Simulation summary

We ran PBEsol on HSE06 geometries on Ge on Al's site next to interstitial N in wurtzite AlN in P63mc (charge -1, spin 1/2, about Cs symmetry, nucleus: Al with 4 N at 1.87 to 1.89 Å, 4.94 Å from the atom with the most spin, mean of 2 alike) (remark: this charge is never the stable one) and found that its quadrupole coupling constant C_Q(²⁷Al) is 2.10 MHz and its Voronoi spin population of the atom is 0.005 electrons. When Ru_{Al} in corundum (Al2O3) (charge +2, spin 3/2, about C3 symmetry, nucleus: Al with 6 O at 1.82 to 2.05 Å, 3.6 Å from the atom with the most spin, mean of 3 alike) is calculated with hybrid DFT (HSE06), the quadrupole coupling constant C_Q(²⁷Al) is 4.07 MHz, the asymmetry parameter η is 0.05, the Voronoi spin population of the atom is 0.004 electrons, the p-orbital spin population in the atom's PAW sphere is 0.001 electrons and the d-orbital spin population in the atom's PAW sphere is 0.001 electrons.